DFT results

At the r²SCAN+rVV10 level, PbLa2Br2 (R-3m) shows an electron density of states mass of 1.5 m_e, an effective density of conduction states at 300 K of 4.6e+19 per cm³, a distance to the next conduction band of 1.11 eV, a hole mass of 1.4 m_e, a hole density of states mass of 2.9 m_e and an effective density of valence states at 300 K of 1.2e+20 per cm³.

At the r2SCAN meta-GGA level, CaLaNi6Pd2B2 (P6/mmm) shows a field gradient Vzz (Ca) of 4.26 ×10²¹ V/m², a field gradient's asymmetry (Ca) of 0.00, a quadrupole coupling size (Ca) of 4.20 MHz, a highest NQR line (Ca) of 0.900 MHz, a field gradient Vzz (La) of 11.6 ×10²¹ V/m² and a field gradient's asymmetry (La) of 0.00.

According to r²SCAN+rVV10, C6H8Cl2N4O8 (P21/c) has a hole mass (along a) of 3.2 m_e.

Measurements on Se (amorphous) find a formation enthalpy of 1.2 kcal/mol (298 K, glassy). At the r²SCAN+rVV10 level, Se (Pbam) shows a formation energy of 0.16 eV/atom.